With HSE06 hybrid DFT, we obtain for Pd3Ge4 (space group R-3m, No. 166) a DOS near E_F (about ±0.4 eV) of 0.310 states/eV per atom.

With HSE06 hybrid DFT, we obtain for a (10-10)-oriented surface of TiRuP (space group P-62m, No. 189) (21.5 Å slab) a DOS near E_F (about ±0.2 eV) of 0.448 states/eV per atom.

With r2SCAN meta-GGA, we obtain for a thin film exposing the (110) face of Cu4Al (around 12 Å thick, {210} surface in the parent cubic setting) an E_vac − E_F of 4.28 eV.

Calculations on Pt replacing Ca in rock salt calcium oxide (sublattice concentration 1/16) with r²SCAN+rVV10 yield a cell spin magnetic moment of 2 μB and a maximum local spin moment of 1.290 μB.

Calculations on FeNi4Al (space group C2/m, No. 12) with DFT (PBEsol) yield a cell volume per atom of 10.9 Å³ per atom.

Calculations on a neutral native Ca interstitial in Ca2Au3InGa4 (space group P-4m2, No. 115) (30-atom host supercell) with DFT (PBEsol) yield a DOS near E_F (about ±0.4 eV) of 0.383 states/eV per atom.

With SevenNet-l3i5 (machine-learned potential), we obtain for Ag replacing Si in β-silicon nitride (sublattice concentration 1/18) a substitution energy E_sub of 8.78 eV.

Calculations on Fe2Pt4Ni3 (space group C2/m) with EAM (force field) yield a Voigt–Reuss–Hill shear modulus of 50.80 GPa, a Hill-averaged Young's modulus of 140.7 GPa, a Voigt-Reuss-Hill Poisson ratio ν_VRH of 0.385, a polycrystalline longitudinal sound velocity of 4.137 km/s, a transverse acoustic velocity v_T in polycrystalline form of 1.790 km/s and a Debye temperature Θ_D from the average sound velocity of 259.9 K.